First-principles data

Crystal, Space group, Case, Functional, Remark, Substitutional energy [eV]
La3AgSnS7, P6_3, "point defect As_S (site 3 of 3), 1 out of 28", DFT-HSE06, doubtful: it includes the strain energy of another functional's geometry, 2.67
In5AlP2As4, P3m1, "point defect Te_P (next to 3 Al and 1 In), 1 out of 8", optB86b-vdW, doubtful: it includes the strain energy of another functional's geometry, 0.24
RbYIn2Cl6, R3, "point defect S_Cl (site 2 of 2), 1 out of 24", PET-OMat-S (machine-learned potential), -, 2.10
ZrIr2Ni, P4/mmm, "point defect Co_Ni, 1 out of 8", MACE-MPA-0 (machine-learned potential), -, 0.37
CaWO4, I41/a, "Au substituting for W, 1 in 8", DFT (LDA), doubtful: it includes the strain energy of another functional's geometry, 13.46
Ag6GeSO8, I4_1/amd, "point defect Mg_Ag (4-fold site), 1 out of 12", DFT-r2SCAN, -, -3.91
NbW3S3Se5, Pm, "point defect As_S (site 2 of 3), 1 out of 6", DFT (LDA), doubtful: it includes the strain energy of another functional's geometry, 2.10
HfZrCTe, P-3m1, "point defect W_Hf, 1 out of 8", DFT-HSE06, -, 2.97